Simulation summary

Calculations on shandite Co3Sn2S2 with r2SCAN yield a cell length a of 5.361 Å and a lattice constant c of 13.02 Å. Measurements on it find a = 5.368 Å (rhombohedral).